DFT results

Calculations on the yttrium lithium oxide YLiO2 in P6_3/mmc with MACE-MPA-0 (machine-learned potential) yield a c44 of 2.45 GPa and a Poisson's ratio from the Hill-averaged bulk and shear moduli of 0.385.

Calculations on the calcium zinc oxide CaZn2O3 in I-4m2 with rigid-ion Morse (force field) yield a c44 of 1.94 GPa, a Poisson's ratio from the Hill-averaged bulk and shear moduli of 0.461, a longitudinal sound velocity vl (polycrystalline) of 5.451 km s⁻¹, a speed of sound (shear waves, polycrystal) of 1.459 km s⁻¹ and an elastic Debye temperature θD of 207.8 K.

With MACE-MPA-0 (machine-learned potential), we obtain for the ytterbium bismuth oxide Yb4Bi2O in I4/mmm a c44 of 33.92 GPa, a Poisson's ratio from the Hill-averaged bulk and shear moduli of 0.230, a longitudinal sound velocity vl (polycrystalline) of 3.420 km s⁻¹, a speed of sound (shear waves, polycrystal) of 2.026 km s⁻¹ and an elastic Debye temperature θD of 223.7 K.

With EAM (force field), we obtain for AlTi4W5 intermetallic in P4/mmm (remark: doubtful: it relaxed to a cell whose proportions differ from the given one's by over 8%) a c44 of 114.2 GPa, a Poisson's ratio from the Hill-averaged bulk and shear moduli of 0.326, a longitudinal sound velocity vl (polycrystalline) of 5.581 km s⁻¹, a speed of sound (shear waves, polycrystal) of 2.839 km s⁻¹ and an elastic Debye temperature θD of 371.6 K.

Calculations on the titanium tungsten phosphide Ti2WP2 in P4/mbm with PET-MAD-S 1.6 (machine-learned potential) yield a c44 of 92.54 GPa, a Poisson's ratio from the Hill-averaged bulk and shear moduli of 0.293, a longitudinal sound velocity vl (polycrystalline) of 5.840 km s⁻¹, a speed of sound (shear waves, polycrystal) of 3.163 km s⁻¹ and an elastic Debye temperature θD of 436.1 K.

Calculations on Hf5In2N3 in R-3m with PET-OMat-S (machine-learned potential) yield a c44 of 93.70 GPa, a Poisson's ratio from the Hill-averaged bulk and shear moduli of 0.259, a longitudinal sound velocity vl (polycrystalline) of 4.723 km s⁻¹, a speed of sound (shear waves, polycrystal) of 2.695 km s⁻¹ and an elastic Debye temperature θD of 354.8 K.

Calculations on VCrPt6 in P-6m2 with DFT-PBEsol yield a c44 of 64.03 GPa, a Poisson's ratio from the Hill-averaged bulk and shear moduli of 0.354, a longitudinal sound velocity vl (polycrystalline) of 4.567 km s⁻¹, a speed of sound (shear waves, polycrystal) of 2.170 km s⁻¹ and an elastic Debye temperature θD of 298.6 K.

Calculations on Pb5GeSe3S3 in P4/mmm (at the lattice parameters of Pb5SnSe3S3) with DFT-PBEsol yield a c44 of 17.31 GPa, a Poisson's ratio from the Hill-averaged bulk and shear moduli of 0.256, a longitudinal sound velocity vl (polycrystalline) of 3.489 km s⁻¹, a speed of sound (shear waves, polycrystal) of 1.998 km s⁻¹ and an elastic Debye temperature θD of 221.1 K.

With PET-OMat-S (machine-learned potential), we obtain for the lithium vanadium selenide LiVSe2 in P-3m1 (at a pressure of 4 GPa) a c44 of 41.59 GPa, a Poisson's ratio from the Hill-averaged bulk and shear moduli of 0.347, a longitudinal sound velocity vl (polycrystalline) of 4.210 km s⁻¹, a speed of sound (shear waves, polycrystal) of 2.038 km s⁻¹ and an elastic Debye temperature θD of 263.4 K.

With PET-OMat-S (machine-learned potential), we obtain for BaCu2P2 in I4/mmm a c44 of 41.72 GPa, a Poisson's ratio from the Hill-averaged bulk and shear moduli of 0.275, a longitudinal sound velocity vl (polycrystalline) of 4.433 km s⁻¹, a speed of sound (shear waves, polycrystal) of 2.469 km s⁻¹ and an elastic Debye temperature θD of 304.8 K.

With DFT-PBEsol, we obtain for the copper thallium selenide CuTlSe2 in P-4m2 a c44 of 26.91 GPa, a Poisson's ratio from the Hill-averaged bulk and shear moduli of 0.351, a longitudinal sound velocity vl (polycrystalline) of 3.402 km s⁻¹, a speed of sound (shear waves, polycrystal) of 1.631 km s⁻¹ and an elastic Debye temperature θD of 186.2 K.

With MACE-MPA-0 (machine-learned potential), we obtain for Sc5IrIn4 intermetallic in P4/mmm a c44 of 55.49 GPa, a Poisson's ratio from the Hill-averaged bulk and shear moduli of 0.283, a longitudinal sound velocity vl (polycrystalline) of 4.189 km s⁻¹, a speed of sound (shear waves, polycrystal) of 2.306 km s⁻¹ and an elastic Debye temperature θD of 275.1 K.

With SevenNet-l3i5 (machine-learned potential), we obtain for Mn5Ni intermetallic in P-62m a c44 of 64.23 GPa, a Poisson's ratio from the Hill-averaged bulk and shear moduli of 0.395, a longitudinal sound velocity vl (polycrystalline) of 7.391 km s⁻¹, a speed of sound (shear waves, polycrystal) of 3.078 km s⁻¹ and an elastic Debye temperature θD of 465.9 K.

Calculations on the zirconium chromium aluminum carbide Zr2Cr2AlC3 in P6_3/mmc with MACE-MPA-0 (machine-learned potential) yield a c44 of 134.0 GPa, a Poisson's ratio from the Hill-averaged bulk and shear moduli of 0.245, a longitudinal sound velocity vl (polycrystalline) of 7.359 km s⁻¹, a speed of sound (shear waves, polycrystal) of 4.278 km s⁻¹ and an elastic Debye temperature θD of 613.6 K.

With SevenNet-l3i5 (machine-learned potential), we obtain for the rubidium yttrium indium iodide RbYIn2I6 in R3 (remark: doubtful: it relaxed to a cell whose proportions differ from the given one's by over 8%) a c44 of 3.74 GPa, a Poisson's ratio from the Hill-averaged bulk and shear moduli of 0.330, a longitudinal sound velocity vl (polycrystalline) of 1.464 km s⁻¹, a speed of sound (shear waves, polycrystal) of 0.737 km s⁻¹ and an elastic Debye temperature θD of 64.51 K.

Calculations on the sodium copper selenide NaCuSe in P6_3/mmc with DFT (LDA) yield a c44 of 16.28 GPa, a Poisson's ratio from the Hill-averaged bulk and shear moduli of 0.278, a longitudinal sound velocity vl (polycrystalline) of 4.122 km s⁻¹, a speed of sound (shear waves, polycrystal) of 2.287 km s⁻¹ and an elastic Debye temperature θD of 284.7 K.